Simulation summary

dissociation of adsorbed Si$_3$H$_8$ into adsorbed SiH$_3$SiH$_2$SiH$_2$ and H on the Ni-covered, Si-terminated NiSi$_2$(111) surface (15.6 Ni nm⁻²), in-plane cell area 1.15 nm² by RPBE//rev-vdW-DF2 (remark: an adsorbate has partly split; it may split as it lands) -> forward activation barrier from the adsorbed reactant 0.24 eV
zero-bias MIM junction of FE Hf$_{0.5}$Zr$_{0.5}$O$_2$(001) (Pca2_1) with W(110) on both sides, 8 cation planes thick, ordered alloy, bcc W strained to fit the film, abrupt single-domain model, polarization counted from cubic fluorite, with 1/2 O removed and 1/2 F added for each outermost cation at its top interface, at the bottom electrode by r2SCAN+rVV10 (remark: this method missed its lab check; includes any change in the interface's bonding) -> n-type Schottky barrier for P away from the electrode relative to P toward it -0.46 eV, effective charge-screening length l$_{eff}$ -0.033 Å
3C-SiC, Co atom occupying a Si lattice site (Co$_{Si}$), 3C polytype, charge 0, spin 1/2, about Cs symmetry, nucleus: Si with 4 C at 1.87 to 1.89 Å, 3.13 Å from the atom with the most spin, mean of 2 alike by HSE06 hybrid DFT (remark: the isotropic part lacks core polarization) -> ²⁹Si principal hyperfine coupling constant (smallest in magnitude) -22.2 MHz, ²⁹Si A-tensor principal component of second-largest magnitude -23.0 MHz, ²⁹Si A-tensor eigenvalue of greatest magnitude -27.5 MHz
4H-SiC:Se (P63mc, [Se] = 1.3×10²¹ cm⁻³, 2.78% of Si sites), charge-neutral periodic doping, quasicubic site bonded to 4 carbon atoms, cell fixed to the undoped r2SCAN lattice, dopant site symmetry 3m, no spin-orbit interaction by TASK on r2SCAN geometries (remark: not checked against measurements; another form is close in energy, and other methods may prefer it) -> calculated average energy of the dopant-induced band in the gap above E$_v$ 2.17 eV, calculated energy of the in-gap impurity band bottom with respect to the valence band edge 1.66 eV, calculated top of the impurity band in the band gap, measured from the valence band maximum 2.59 eV, in-gap impurity band (IB) occupancy 100 %, projection of the in-gap impurity band onto the Se atom 22 %, degree of localisation of the in-gap impurity band on the atoms neighbouring Se 46 %